Crystal, Space group, Case, Method, Remark, Magnetic moment [μB/atom], experimental value
MnFe₂PtNi₄, No. 123, -, WC, -, 1.39, -
Mn2GeAl, P4/mmm, -, GGA-PBEsol, -, 0.64, -
WCo4Al3, I4/mmm, -, TM, -, 0.38, -
MnIrCoAl, No. 131, -, HSE, -, 1.23, -
Ba₂FeNi₃P₈, No. 115, -, GGA-PBEsol, -, 0.05, -
diiron boride, No. 140, FM configuration, GGA-PBEsol, -, 1.11, "Fe2B (I4/mcm): saturation moment per atom 1.27 μB (0 K, absolute saturation)"
Ta₂FeCo₂, No. 71, -, WC, -, 0.40, -
CoRu₂Sb, No. 225, +1% equibiaxial strain in (111), r2SCAN+rVV10, -, 0.60, -
Mn6GaGe, P-6m2, -, HSE, -, 3.16, -
Zr2Cr2CN3, Imm2, spins ferromagnetic, r²SCAN, -, 0.32, -
Mg₄NiRhCo₂Sb₄, No. 23, -, HISS, -, 0.30, -
PtPd₃Ni₄, No. 139, -3% equibiaxial strain in (001), r²SCAN, -, 0.58, -
Ru₅Pt₂Ni, No. 166, -, r²SCAN, -, 0.48, -
ordered EuS₀.₅Te₀.₅, No. 123, -, r²SCAN, -, 3.50, -
barium manganese tungstate, No. 225, P = 10 GPa, GGA-PBEsol, -, 0.37, -
NpAsTe, No. 129, uniaxial strain ∥ [001]: +3%, BEEF-vdW, -, 1.22, -
Tl₂FeFCl₃, No. 71, -, LDA, not the ground state, 0.57, -
SrMnSb₂, No. 129, +1.5% equibiaxial strain in (001), HISS, -, 0.00, -
Ta2MnAu9, P4/mmm, -, LDA, -, 0.37, -
BaScCoO₆, No. 149, -, BEEF-vdW, -, 0.44, -
FeCo₄Pt, No. 191, -, r2SCAN-L, -, 1.68, -
Mn₂Fe₃In₄, No. 164, P = 12 GPa, rVV10, -, 1.32, -
V₂Sn₃SSe₉, No. 156, using the Ta₂Sn₃SSe₉ cell parameters, rev-vdW-DF2, -, 0.14, -
PtNi2Si, I-4m2, on the lattice of PtNi2Ga, LDA, -, 0.00, -
Fr₂CuCl₅, No. 123, -, N12-SX, -, 0.10, -
FeIn2S4, I-4, -0.5% biaxial strain in the (110) plane, vdW-DF2, -, 0.57, -
IrSi₄O₁₀, No. 130, using the CoSi₄O₁₀ cell parameters, r2SCAN+rVV10, -, 0.20, -
C₄H₁₂Cl₂CoN₂₀, No. 104, P = 16 GPa, r2SCAN+rVV10, -, 0.03, -
MnCo₅Ga₄, No. 123, -, PBEsol+SOC, -, 0.47, -
Co₂Al₅, No. 166, magnetic ordering: ferromagnetic, GGA-PBEsol, -, 0.14, -
Co7Cu, Fm-3m, -, PBEsol+SOC, -, 1.42, -
Pt₄CoAl₅, No. 123, +4.5% [001]/[100] shear strain, r²SCAN, -, 0.09, -